aqueous equilibrium [TiO(H2O)5]²⁺ + NO3⁻ + H⁺ ⇌ [Ti(NO3)(OH)(H2O)4]²⁺ + H2O, ligand, in any protonation state: nitrate | DLPNO-CCSD(T)/CBS//B3LYP-D4 plus ωB97M-V/SMD solvation with no outer waters and a literature proton hydration energy (remark: not checked against measurements, and ωB97M-V/SMD's mean absolute error on binding constants is 8.1 log units) | log10 of the equilibrium constant at 25 °C: -12.7
amorphous InGaZnO4, Ga atom (bonded to 6 O; 3.91 Å from the defect) at an O vacancy holding one H (charge +1; as H on metal; the missing O was bonded to 3 In and 1 Ga; nearest metals In at 1.9 Å, In at 2.1 Å, Ga at 2.4 Å, In at 2.4 Å and Ga at 3.3 Å) | DFT (r2SCAN) (remark: such values missed their lab check; a learned potential made the glass; includes a lasting rearrangement of the glass) | quadrupole coupling C_Q of ⁷¹Ga: 20.5 MHz | field-gradient asymmetry η: 0.45
Al$_{2}$O$_{3}$(0001) (α phase, clean surface), C atom (bonded to H, 2 C and Co; one of 5 alike) of intact adsorbed CoCp(CO)2, coverage = 0.73/nm2 | r2SCAN ΔSCF on r2SCAN+rVV10 geometries (remark: not checked against measurements) | core-level C 1s binding-energy shift (relative to C bonded to H, 2 C and Co in gaseous CoCp(CO)2): -0.12 eV | initial-state part of the C 1s shift (relative to C bonded to H, 2 C and Co in gaseous CoCp(CO)2): 0.71 eV | final-state (screening) part of the C 1s shift (relative to C bonded to H, 2 C and Co in gaseous CoCp(CO)2): -0.83 eV
tetragonal MoSi$_{2}$ in I4/mmm, free-standing (001) slab, 1.95 nm thick,, 15-atomic-layer slab, Si-terminated on both sides, unrelaxed spacing of 1.29 Å to the subsurface Mo layer | PBEsol on rescaled r2SCAN geometries | density of states at the Fermi level: 0.150 states/(eV atom)
a C dangling bond (backed by three Si) with added OH near the interface of SiO2 on the polar faces of 4H-SiC, 0.9 Å into the 4H-SiC from interface 2, the C face, (000-1), of 4H-SiC against SiO2 | hybrid DFT (HSE06) (remark: one site in one model) | net spin moment (charge state +1): 1 μB | largest Hirshfeld spin of one atom, on C (charge state +1): 0.18 μB
the gas-phase dissociative ionization e⁻ + triaz → (CH3)2CHNNN + iPr⁺ + 2 e⁻, parent molecule: the neutral radical of the 1,3-diisopropyltriazenido ligand | B2GP-PLYP-D3(BJ)//ωB97X-D3(BJ) (remark: not checked against measurements) | thermochemical threshold energy at 0 K: 7.62 eV
gas-phase dissociation HNMe2 → NMe2 + H, parent molecule: dimethylamine | CCSD(T)//ωB97X-D3(BJ) (remark: not checked against measurements) | bond dissociation energy at 0 K: 3.96 eV
clean Mo(110), reaction [C5H14NSi]* + GaMe3 → Me* + [C5H14NSi]GaMe2* (GaMe3 = trimethylgallium) at a full inhibitor layer of (dimethylamino)trimethylsilane (bound by SiMe3(NMe2) → SiC5H14N* + ½ H2; 2.0 per nm²), surface cell area 1.54 nm² | optB88-vdW//r2SCAN+rVV10 (remark: not checked against measurements; from a constrained structure, not a true saddle) | transition-state energy (relative to the separated reactants): 0.20 eV | activation barrier (from the adsorbed state): 0.71 eV
gas-phase reaction GaH2(CF3) → GaH2 + CF3 | a collision-limit estimate on r2SCAN-D4//PBE0-D3(BJ) (remark: not checked against measurements) | log10 of an upper bound on the high-pressure rate constant in s⁻¹ (200 °C): -13.7 | log10 of an upper bound on the high-pressure rate constant in s⁻¹ (300 °C): -8.3 | log10 of an upper bound on the high-pressure rate constant in s⁻¹ (400 °C): -4.5
polar orthorhombic (Pca21) HfO2 with Ti on 6.25% of the cation sites, (111) film at -3% biaxial strain, one quasi-random Hf30Ti2O64 cell, single domain, axis 1 the long one and 3 along the polarization as counted from fluorite | DFT (LDA) (remark: not checked against measurements) | piezoelectric constant e33: -2.21 C/m² | piezoelectric constant e31: -1.00 C/m² | piezoelectric constant e32: -1.68 C/m² | piezoelectric constant e15: -0.11 C/m² | piezoelectric constant e24: 0.84 C/m²
Ag_Cu defect 1.0 Å beneath the Al-terminated (001) surface of θ-CuAl$_{2}$ | BEEF-vdW on rescaled rev-vdW-DF2 geometries (remark: the same calculation in rev-vdW-DF2 missed its lab check on pure metals) | substitution energy (Ag taken from solid Ag, Cu returned to solid Cu): 0.55 eV | segregation energy (from the like site 3.5 Å deep, negative if this site is favored): -0.39 eV
rock-salt LuS, (110) single crystal, transport along [1$\bar{1}$0], fully diffuse surface scattering (p = 0) | r2SCAN + a Boltzmann size-effect model (remark: not checked against measurements; its bulk resistivity comes from a calculation that missed its lab check; the phonons aren't converged) | square-wire resistivity at 295 K (5 nm wide): 44.7 μΩ cm | square-wire resistivity at 295 K (10 nm wide): 34.8 μΩ cm | square-wire resistivity at 295 K (20 nm wide): 30.2 μΩ cm
gas-phase ion-pair formation e⁻ + GaMe2(OEt) → GaMe(OEt)⁺ + CH3⁻ + e⁻ | CCSD(T)//ωB97X-D3(BJ) (remark: not checked against measurements) | thermochemical threshold energy at 0 K: 9.62 eV
CuAu-ordered GaAlAs$_{2}$ in P$\bar{4}$m2, Ta incorporated on the Ga sublattice (Ta$_\text{Ga}$), chemically ordered alloy | r2SCAN with HSE06 band edges (remark: such peaks were too low in GaN) | emission peak if radiative (electron capture at charge +1): 0.88 eV
non-crystalline In–Ga–Zn oxide with [In]:[Ga]:[Zn] = 2:2:1, O atom (bonded to 1 In and 2 Ga; 3.62 Å from the defect) at interstitial H (charge +1; as a hydroxyl; nearest metals Ga at 2.3 Å, Zn at 2.5 Å, Zn at 2.9 Å, In at 3.0 Å and In at 3.1 Å) | DFT (r2SCAN) (remark: such values missed their lab check; a learned potential made the glass; the sign means little, as η is near 1) | quadrupole coupling C_Q of ¹⁷O: -4.01 MHz | field-gradient asymmetry η: 0.99
CH₃N(C)CH₂CNC* → CH₃N(C)CH₂C* + CN* on Ni(111) | harmonic transition-state theory on RPBE//rev-vdW-DF2 | log10 of the forward rate constant in s⁻¹ (200 °C): 8.8 | log10 of the forward rate constant in s⁻¹ (300 °C): 9.6 | log10 of the forward rate constant in s⁻¹ (400 °C): 10.2 | log10 of the backward rate constant in s⁻¹ (300 °C, per site at unit coverages): 5.4
amorphous Si$_{3}$N$_{4}$ with surface densities of 4.3 NH$_{2}$ and 4.3 NH per nm², reaction N-H* + MoCl5 → N-MoCl4* + HCl at a full inhibitor layer of butanoic acid (bound by nPrCOOH + NH2* → C4H7O2* + NH3; 4.3 per nm²), surface cell area 1.16 nm² | rev-vdW-DF2//r2SCAN+rVV10 (remark: not checked against measurements; from a constrained structure, not a true saddle; its edge-sharing tetrahedra may be unusually reactive; its electronic state is in doubt; one patch of a glass that a learned potential made; the slab has a lower form) | activation barrier (from the adsorbed state): 1.91 eV
Br$_{2}$ on clean TiN(100), coverage 0.86 per nm², reacted: split into 2 × Br (on Ti), 1 Br-Br bond opened | r2SCAN+rVV10 | nonlocal dispersion term of the adsorption energy: -0.27 eV
Sb-substituted Ge (Fd-3m, dopant site fraction 3.12%, dopant density 1.4×10²¹ cm⁻³), neutral dopants in a periodic supercell, undoped r2SCAN lattice parameters, without SOC, CBM taken at L | HSE06 on r2SCAN geometries (remark: this method missed its lab check; the sampled k-points may miss some valleys) | rise of the absorption edge (undoped host with as many electrons in jellium): 0.553 eV | optical effective mass (undoped host with as many electrons in jellium): 0.201 m_e | unscreened plasma energy (undoped host with as many electrons in jellium): 3.07 eV
hydrogenated amorphous silicon carbonitride (SiCN:H) with 39% H (modelled as Si36N22C28H54), reaction Si-H + H2S → Si-SH + H2 of one molecule with one Si-H bond, at one 1.5 Å bond picked for a low transition state, with the attacked Si bonded to 2 H, 1 N and 1 C, and the leaving H to 1 Si | rev-vdW-DF2 on r2SCAN+rVV10 geometries (remark: the same calculation in r2SCAN+rVV10 missed its lab check on reaction energies; the glass is a bond-switching model) | reaction energy (from the free gas and the empty glass, with the by-product removed to the gas, negative if favourable): -0.58 eV
gas-phase reaction MoO2Cl2 + H2 → MoO2HCl + HCl | PBE0-D3(BJ) (remark: not checked against measurements) | activation enthalpy at 298 K (one step, from separated reactants): 137.2 kJ/mol | activation entropy at 298 K and 1 bar (one step, from separated reactants): -108 J/(mol K)
β-Ga$_{2}$O$_{3}$ film (C2/m phase, (001) orientation, free-standing, 6 cation layers), indexed on a 12.2 × 3.0 × 5.8 Å cell, 2×1 cell, with 1 × (O replaced by 2 F) on each face per 37 Å² cell | r2SCAN+rVV10 (remark: not checked against measurements) | effective coordination number in cation layer 1 (counted from the surface, mean of both faces): 4.8 | effective coordination number in cation layer 2 (counted from the surface, mean of both faces): 4.9 | effective coordination number in cation layer 3 (counted from the surface, mean of both faces): 4.9
clean C54-TiSi$_{2}$(001), reaction Hf(NMe2)4 → Hf(NMe2)3* + NMe2* (Hf(NMe2)4 = tetrakis(dimethylamido)hafnium) at a full inhibitor layer of 3-hexyne (bound by hexyne → C6H9* + H*; 2.6 per nm²), surface cell area 1.57 nm² | r2SCAN+rVV10 (remark: the slab has a lower form) | reacting Hf-N distance at the transition state: 3.20 Å | reacting N-Ti distance at the transition state: 2.19 Å
a-Ga-Zn-O (cation ratio Ga:Zn = 1:2), H atom (neighbours Zn at 1.85 Å (which has 4 O), Zn at 1.86 Å (4 O); nearest O at 2.37 and 2.47 Å) with the most spin in its sphere at interstitial H (charge 0; as H on metal; nearest metals Zn at 1.9 Å, Zn at 1.9 Å, Zn at 2.8 Å, Ga at 2.9 Å and Ga at 3.4 Å) | HSE06 on r2SCAN geometries (remark: a learned potential made the glass; the structure isn't a minimum in HSE06; this form is never the stable one in HSE06) | net s spin on the atom (in its PAW sphere): 0.263 electrons
free-standing 2H-MoS$_{2}$ monolayer with an adsorbed Te atom | hybrid DFT (HSE06) (remark: such values missed their lab check) | transition level above valence band (0/-1): 2.63 eV | transition level below conduction band (0/-1): -0.40 eV | transition level relative to the vacuum level (0/-1): -3.75 eV
single interstitial Rh atom in a-HfSiO$_{4}$, +1 charge state, average over supercells | r2SCAN+rVV10 on r2SCAN geometries (remark: not checked against measurements; a learned potential made the glass) | barrier to migrate 10 Å from its lowest site: 1.17 eV
the gas-phase reaction BCl2(hmds) → BCl2 + hmds, hmds: bis(trimethylsilyl)amido | a collision-limit estimate on CCSD(T)//PBE0-D3(BJ) (remark: not checked against measurements) | log10 of an upper bound on the high-pressure rate constant in s⁻¹ (200 °C): -39.3 | log10 of an upper bound on the high-pressure rate constant in s⁻¹ (300 °C): -28.8 | log10 of an upper bound on the high-pressure rate constant in s⁻¹ (400 °C): -21.4
SnO$_{2}$:H (P42/mnm, 3.12% of the O sublattice, [H] = 1.7×10²¹ cm⁻³), periodic neutral impurities, r2SCAN lattice of the undoped host, spin-orbit coupling neglected | DFT (r2SCAN) (remark: not checked against measurements) | number of free electrons per dopant: 1
OH⁻ attack on a SiHF$_{2}$-GeH$_{3}$ cluster representing SiGe with Si–Ge bond rupture in aqueous medium, 1 M etchant, 3 more waters treated explicitly, associative channel | ωB97M-V/C-PCM//B3LYP-D4 (remark: this method missed its lab check; no saddle was found, so a constrained structure stands in for it) | Gibbs energy of the first transition state relative to the separated reactants (Si-O forms and H transfer, 25 °C): 36.0 kJ/mol
a-In-Zn-O (cation ratio In:Zn = 1:3), O atom (neighbours Zn at 1.97 Å (which has 4 O), Zn at 1.99 Å (4 O), Zn at 2.00 Å (4 O), Zn at 2.06 Å (4 O); 2.39 Å from the defect) at interstitial H (charge 0; as H on metal; nearest metals Zn at 1.7 Å, Zn at 2.0 Å, Zn at 2.0 Å, Zn at 2.7 Å and Zn at 3.1 Å) | HSE06 on r2SCAN geometries (remark: a learned potential made the glass; the structure isn't a minimum in HSE06; this form is never the stable one in HSE06) | isotropic ¹⁷O hyperfine coupling: -39.9 MHz | principal ¹⁷O hyperfine value (smallest in size): -25.2 MHz | principal ¹⁷O hyperfine value (middle in size): -25.4 MHz | principal ¹⁷O hyperfine value (largest in size): -69.0 MHz
adsorbed I2 on alpha-cristobalite SiO$_{2}$(101), 4.9 single SiOH/nm², associative (non-dissociative) adsorption at 0.61 nm⁻² | r2SCAN+rVV10 | deformation energy of the surface: 0.12 eV | deformation energy of the adsorbate: 0.00 eV | interaction energy of the deformed adsorbate and surface: -0.61 eV | nonlocal dispersion term of the adsorption energy: -0.21 eV | zero-point energy change on adsorption: 0.01 eV | highest harmonic wavenumber of the adsorbate: 208 cm-1
the gas-phase reaction Si(NH2)(NMe2)3 → Si(NH2)(NMe2)2 + NMe2 | ωB97M-V//PBE0-D3(BJ) (remark: not checked against measurements) | bond dissociation enthalpy at 298 K: 421.2 kJ/mol | Gibbs energy of reaction at 298 K and 1 bar: 357 kJ/mol | Gibbs energy of reaction at 500 K and 1 bar: 313 kJ/mol | Gibbs energy of reaction at 700 K and 1 bar: 270 kJ/mol